Calculated properties

Q: What does GFN1-xTB (tight binding) give for SnC₇ in P-6m2, hexagonal (remark: doubtful: it relaxed to a cell whose proportions differ from the given one's by over 8%)?
A: The density of states within about 0.2 eV of the Fermi energy is 0.144 states/eV per atom.

Q: What does rSCAN give for W₂CoNi in P4/mmm, tetragonal (remark: not the ground state)?
A: The density of states within about 0.2 eV of the Fermi energy is 0.850 states/eV per atom, the mean magnitude of the group velocity on the Fermi surface is 3.385 10⁵ m/s, the spin polarization near EF is 18.96 % and the largest single-site spin moment (m_max) is 1.639 μ_B.

Q: What does AM05 give for Ba₂ZrRuO₆ in P4/mmm, tetragonal (remark: not the ground state)?
A: The density of states within about 0.2 eV of the Fermi energy is 0.486 states/eV per atom.

Task: estimate the r2SCAN result for Cu₂NiAl in F-43m, cubic (at the lattice parameters of Cu₂NiSn).
Answer: density of states within about 0.2 eV of the Fermi energy 0.438 states/eV per atom, mean magnitude of the group velocity on the Fermi surface 7.794 10⁵ m/s and largest single-site spin moment (m_max) 0.000 μ_B

Q: What does PBEsol give for Ti₂CrN₃ in P-3m1, trigonal (strained +6.75% in shear between [1-100] and [0001])?
A: The density of states within about 0.2 eV of the Fermi energy is 0.469 states/eV per atom, the spin polarization near EF is 11.90 %, the largest single-site spin moment (m_max) is 2.056 μ_B, the strain energy is 25.99 meV/atom and the shear stress σs is 13.32 GPa.

Task: estimate the LDA result for TaNbP₂ in Pmm2, orthorhombic.
Answer: density of states within about 0.2 eV of the Fermi energy 0.198 states/eV per atom

Q: What does PBE give for fluorite-type PtSn2 in Fm-3m?
A: The density of states within about 0.2 eV of the Fermi energy is 0.356 states/eV per atom and the mean magnitude of the group velocity on the Fermi surface is 9.086 10⁵ m/s.

Task: estimate the PBEsol result for SnAl₂ in I4/mmm, tetragonal (at the lattice parameters of GaAl₂).
Answer: density of states within about 0.2 eV of the Fermi energy 0.408 states/eV per atom